Simulation summary

| Compound | Symmetry | Theory | SR exact-exchange weight from optimal tuning [%] | Spatial spread of the Wannier orbital on which the hybrid functional is tuned [Å²] |
|---|---|---|---|---|
| defect chalcopyrite Al$_{2}$ZnSe$_{4}$ | - | an optimally tuned hybrid (PBE-based) | 37.1 | 2.44 |
| YNaO$_{2}$ | R$\bar{3}$m | an optimally tuned hybrid (PBE-based) | 27.7 | 1.18 |
| BeAu2I4 | I41/a | an optimally tuned hybrid (PBE-based) | 43.2 | 2.34 |
| CaOHI | Pnma | an optimally tuned hybrid (PBE-based) | 48.9 | 2.39 |